First-principles data

When the initial uptake of bis(tert-butylimido)bis(dimethylamido)molybdenum after the inhibitor trimethoxy(propyl)silane (100 Pa; a full layer wherever it stays) on bare W(110) versus amorphous Si3N4 with 4.3 NH2 and 4.3 NH per nm² (precursor at 10 Pa) is calculated with transition-state theory on optB88-vdW//r2SCAN+rVV10 (no better than guessing on published processes) (remark: r2SCAN+rVV10 missed its lab check on sticking probabilities; first steps on ideal surfaces, not a film's selectivity; one patch of a glass that a learned potential made; the limits are for a further step that takes 1 s or no time; the slab has a lower form; this approach missed its lab check on selectivity), the lower bound on log10 of the ratio of uptake rates, W(110) to Si<sub>3</sub>N<sub>4</sub>, at 150 °C is -30.6 and the upper bound on log10 of the uptake-rate ratio, W(110) to Si<sub>3</sub>N<sub>4</sub>, at 150 °C is -24.1.